crystal	functional	remark	vibrational thermal conductivity κ_vib (300 K) [W/m·K]
Fe68B27Al5 metallic glass	r2SCAN	a learned potential made the glass; this method failed its lab check	0.86
Fe66Si20B14 metallic glass	r2SCAN	a learned potential made the glass; this method failed its lab check	0.89
Fe59B27Nb14 metallic glass	r2SCAN	a learned potential made the glass; this method failed its lab check	0.79
Fe71Ta17B12 metallic glass	r2SCAN	a learned potential made the glass; this method failed its lab check	0.61
Fe34Co28P24Si14 metallic glass	r2SCAN	a learned potential made the glass; this method failed its lab check	0.79
Fe76B14Nb10 metallic glass	r2SCAN	a learned potential made the glass; this method failed its lab check	0.88
Co39B23Fe21Zr17 metallic glass	r2SCAN	a learned potential made the glass; this method failed its lab check	0.70
Fe77B12Zr11 metallic glass	r2SCAN	a learned potential made the glass; this method failed its lab check	0.83
Fe83B12P5 metallic glass	r2SCAN	a learned potential made the glass; this method failed its lab check	0.93
Co71P21Mo8 metallic glass	r2SCAN	a learned potential made the glass; this method failed its lab check	0.82
Co77Ta16B7 metallic glass	r2SCAN	a learned potential made the glass; this method failed its lab check	0.66
Fe64B19Al17 metallic glass	r2SCAN	a learned potential made the glass; this method failed its lab check	0.87
W70Pd18Co12 metallic glass	r2SCAN	a learned potential made the glass; some cells are partly ordered; this method failed its lab check	0.57
Co50Fe36B14 metallic glass	r2SCAN	a learned potential made the glass; this method failed its lab check	0.98
Fe77Si12Zr11 metallic glass	r2SCAN	a learned potential made the glass; this method failed its lab check	0.78
amorphous Co75Hf14B11	r2SCAN	a learned potential made the glass; this method failed its lab check	0.68